NaCuAu [Imma] by r2SCAN+rVV10 → formation enthalpy -0.17 eV/atom
Cu2CoB2O6 [P21/c] by r2SCAN+U → formation enthalpy -1.74 eV/atom
C5H9ON [P21/c] by r2SCAN+rVV10 → formation enthalpy -0.28 eV/atom
tetragonal Ni$_3$Ir [No. 139] by DFT-r2SCAN → formation enthalpy 0.01 eV/atom
triclinic In$_8$Ir(PF$_6$)$_7$F$_6$ [No. 1], no spin by DFT-r2SCAN → formation enthalpy -2.54 eV/atom
chalcopyrite CdSnP2 [I-42d] by DFT-r2SCAN → formation enthalpy -0.18 eV/atom [measured: formation enthalpy -89.8 kJ/mol]
orthorhombic Ca$_2$RuSi$_2$ [No. 71] by DFT-r2SCAN → formation enthalpy -0.56 eV/atom
orthorhombic Ti$_3$B$_3$N [No. 63] by DFT-r2SCAN → formation enthalpy -1.29 eV/atom